Computed values

transition-state theory on ωB97M-V//r2SCAN+rVV10 predicts that tricarbonyl(1,3-cyclohexadiene)ruthenium adsorbed on a full inhibitor layer of trimethoxy(propyl)silane (bound by Si(nPr)(OMe)3 + H* → SiC5H13O2* + CH4O; 2.8 per nm²) on amorphous SiO2 with 4.1 OH/nm² (A = 1.45 nm², P = 10 Pa) (remark: not checked against measurements; one patch of a glass that a learned potential made; the slab has a lower form; with estimated vibrations) has a log10 of the equilibrium fractional coverage by the intact molecule, ignoring reactions (250 °C) of -8.7.
transition-state theory on optB88-vdW//r2SCAN+rVV10 gives bis(ethylcyclopentadienyl)ruthenium adsorbed on a full inhibitor layer of (dimethylamino)trimethylsilane (bound by SiMe3(NMe2) → SiC5H14N* + ½ H2; 2.0 per nm²), less one molecule per cell, on bare cobalt(0001) (A = 1.47 nm², P = 10 Pa) (remark: not checked against measurements; with estimated vibrations) a log10 of the equilibrium fractional coverage by the intact molecule, ignoring reactions (250 °C) of -0.8.
transition-state theory on optB88-vdW//r2SCAN+rVV10 gives HfI4 adsorbed on bare molybdenum(110) (A = 1.12 nm², P = 10 Pa) (remark: not checked against measurements) a log10 of the equilibrium fractional coverage by the intact molecule, ignoring reactions (250 °C) of 0.0.
transition-state theory on optB88-vdW//r2SCAN+rVV10 gives bis(ethylbenzene)molybdenum adsorbed on a full inhibitor layer of butylphosphonic acid (bound by BuPO3H2 → PC4H10O3* + ½ H2; 5.6 per nm²) on bare TiN(100) (1.78 nm² cell, gas at 10 Pa) (remark: not checked against measurements; with estimated vibrations) a log10 of the equilibrium fractional coverage by the intact molecule, ignoring reactions (250 °C) of -8.4.
transition-state theory on ωB97M-V//r2SCAN+rVV10 predicts that H2 adsorbed on a full inhibitor layer of HCOOH (bound by HCOOH + NH2* → CHO2* + NH3; 4.3 per nm²) on a-Si3N4 surface bearing 4.3 NH2 groups and 4.3 NH groups per nm² (A = 1.16 nm², P = 10 Pa) (remark: r2SCAN+rVV10 missed its lab check on layers' densities and losses; one patch of a glass that a learned potential made; the slab has a lower form) has a log10 of the equilibrium fractional coverage by the intact molecule, ignoring reactions (250 °C) of -7.6.
transition-state theory on rev-vdW-DF2//r2SCAN+rVV10 gives tetrakis(dimethylamido)hafnium adsorbed on a full inhibitor layer of chlorotrimethylsilane (bound by SiMe3Cl → SiC3H9* + Cl*; 2.0 per nm²), less one molecule per cell, on bare tungsten(110) (A = 1.48 nm², P = 10 Pa) (remark: not checked against measurements; the inhibitors move aside, over an unknown barrier; with estimated vibrations) a log10 of the equilibrium fractional coverage by the intact molecule, ignoring reactions (250 °C) of -0.1.
transition-state theory on HSE06-D3(BJ)//r2SCAN+rVV10 predicts that HfCl4 adsorbed on a full inhibitor layer of aniline (bound by aniline + OH* → C6H6N* + H2O; 2.3 per nm²) on hydroxylated m-ZrO2(-111) with 4.5 × 10¹⁴ bridging OH/cm² (A = 1.33 nm², P = 10 Pa) (remark: not checked against measurements; with estimated vibrations) has a log10 of the equilibrium fractional coverage by the intact molecule, ignoring reactions (250 °C) of 0.0.
transition-state theory on r2SCAN+rVV10 gives MoCl5 adsorbed on a full inhibitor layer of bis(dimethylamino)dimethylsilane (bound by SiMe2(NMe2)2 + H* → SiC4H12N* + C2H7N; 1.4 per nm²) on Cu2O(100) slab with 5.6 bridge-bonded OH per nm² (native Cu oxide model) (A = 1.43 nm², P = 10 Pa) (remark: not checked against measurements; with estimated vibrations) a log10 of the equilibrium fractional coverage by the intact molecule, ignoring reactions (400 °C) of 0.0.
transition-state theory on rev-vdW-DF2//r2SCAN+rVV10 predicts that MoCl5 adsorbed on a full inhibitor layer of benzenethiol (bound by PhSH + OH* → C6H5S* + H2O; 2.7 per nm²), less one molecule per cell, on amorphous Al2O3 with 7.2 OH per nm² (1.11 nm² cell, gas at 10 Pa) (remark: not checked against measurements; one patch of a glass that a learned potential made; the slab has a lower form; with estimated vibrations) has a log10 of the equilibrium fractional coverage by the intact molecule, ignoring reactions (400 °C) of -4.5.
transition-state theory on HSE06-D3(BJ)//r2SCAN+rVV10 predicts that MoF6 adsorbed on a-HfO2 (F coverage: 6.7 nm⁻²) (A = 1.19 nm², P = 10 Pa) (remark: not checked against measurements; includes a rearrangement of the surface; one patch of a glass that a learned potential made; the slab has a lower form) has a log10 of the equilibrium fractional coverage by the intact molecule, ignoring reactions (250 °C) of -0.6.
transition-state theory on rev-vdW-DF2//r2SCAN+rVV10 predicts that H2O adsorbed on a full inhibitor layer of butylphosphonic acid (bound by BuPO3H2 + OH* → PC4H10O3* + H2O; 3.4 per nm²) on amorphous TiO2 with 4.1 OH per nm² (1.46 nm² cell, gas at 10 Pa) (remark: r2SCAN+rVV10 missed its lab check on layers' densities and losses; one patch of a glass that a learned potential made) has a log10 of the equilibrium fractional coverage by the intact molecule, ignoring reactions (250 °C) of -6.0.
transition-state theory on r2SCAN+rVV10 gives MoCl5 adsorbed on a full inhibitor layer of acetylacetone (enol) (bound by Hacac → C5H7O2* + ½ H2; 2.5 per nm²) on bare ruthenium(0001) (A = 1.57 nm², P = 10 Pa) (remark: not checked against measurements; it binds more strongly between the inhibitors; the adsorbed precursor is ionized, so this holds only at about one per cell; with estimated vibrations) a log10 of the equilibrium fractional coverage by the intact molecule, ignoring reactions (400 °C) of 0.0.